Calculated properties

crystal, symmetry, system, functional, result
La7O30Ta3W4, "P-1, no. 2", -, r²SCAN+rVV10, E_form -3.3 eV/atom
hafnium trisulfide, "P21/m, no. 11", -, r²SCAN+D4, V/N 21 Å3/atom
C2MoPr2, "P42/mnm, no. 136", "(100)-oriented surface, slab: large", r²SCAN, r2SCAN-calculated oxygen adsorption energy ΔE_O -3.20 eV
Sr2CaMoO6, P21/c, -, DD-r²SCANH with spin-orbit coupling, energy by which the lowest direct gap exceeds the band gap with the DD-r2SCANH functional 0.04 eV
Cu2MgO3, Pmmn, -, r²SCAN+U, bulk elastic modulus 112 GPa
Bi2O2Sr5, "P4/mmm, no. 123", (101)-oriented surface, r²SCAN, E_surf 0.6 J/m^2
ordered Mg0.5Cd0.5Te, "P-4m2, no. 115", -, DD-RSH-CAM with spin-orbit coupling, calculated lowest direct band-to-band transition energy minus band gap in DD-RSH-CAM 0.00 eV
Ba3Nb2O2(PO4)4, P-1, -, HSE06, calculated VBM–CBM gap 4.9 eV